Calculated properties

Within PBEsol, the (1 1 0) face of Fe<sub>5</sub>Co<sub>4</sub>Ni (No. 83) (slab thickness = 8.8 Å) is found to have a density of electronic states g(E) within roughly 0.2 eV on either side of the Fermi level of 0.881 states/eV per atom, an electron spin polarization in an energy window around E<sub>F</sub> of -68.11 % and a maximum site-projected spin moment of 2.986 Bohr magnetons.

Within r²SCAN, the (100) surface of CoNiInSb (P21) (19.4 Å film) is found to have a density of electronic states g(E) within roughly 0.2 eV on either side of the Fermi level of 0.605 states/eV per atom.

The (11-20) surface of Hf3NbN4 (R-3m) (6.3 Å film) was studied in HISS, where its density of electronic states g(E) within roughly 0.2 eV on either side of the Fermi level equals 0.286 states/eV per atom.

The (1 0 0) face of CaRhSb<sub>2</sub> (No. 129) (slab thickness = 10.8 Å) was studied in r²SCAN (remark: doubtful), where its density of electronic states g(E) within roughly 0.2 eV on either side of the Fermi level equals 0.453 states/eV per atom.